Simulation summary

| compound | space group | case | method | remark | result |
|---|---|---|---|---|---|
| Fe5Ga2Si | I4/mmm | - | DFT (PBEsol) | - | formation energy -0.27 eV/atom |
| GaAl4AsSb4 | R3m | - | HSE06 hybrid DFT | - | computed widest gap near the Fermi level 0.472 eV; computed gap between filled and empty levels 0.472 eV |
| CsNaMg2Sb2 | P4mm | neutral Sb vacancy (V_Sb) (site 2 of 2), vs. pure elements, 24 atoms/cell | HSE06 hybrid DFT | doubtful: it includes the strain energy of another functional's geometry | formation energy 3.17 eV |
| CdZnS2 | Pmn21 | (100) surface, 5.9 Å thick | r2SCAN meta-GGA | - | surface energy 0.46 J/m2 |
| Pd3In | Pm-3m | Mo atom occupying an In lattice site (Mo_In), site fraction 1/8 | r2SCAN meta-GGA | - | substitution energy 0.89 eV |
| Ba2FeTaO6 | Fm-3m | Sn substituting for Fe, 1 in 4 | DFT (PBEsol) | not the ground state | net spin moment of the cell 14 μB; largest spin moment on one atom 3.807 μB |
| CoZn8 | P-62m | - | r2SCAN meta-GGA | - | net magnetic moment 0.13 μB/atom |
| Sr2Ga2TaNbO10 | P-1 | - | MS1 | - | median energy of the optical transitions 8.316 eV |
| Sc8SeS5 | Immm | - | r2SCAN meta-GGA | - | computed band gap 0.00 eV |
| IrSnS4 | P2/m | two-dimensional structure, thickness of 2 layers | optB88-vdW | - | electron affinity 5.46 eV |
| CoPt3 | Pmmm | (110) surface, 4.4 Å thick | r2SCAN meta-GGA | doubtful | density of states within about 0.2 eV of the Fermi level 1.139 states/eV per atom; spin polarisation near the Fermi level -28.21 % |
| Cd6SnO8 | Fm-3m | neutral Sn self-interstitial (Sn_i), vs. pure elements, 30 atoms/cell | PET-MAD-S 1.6 (machine-learned potential) | - | formation energy 0.89 eV |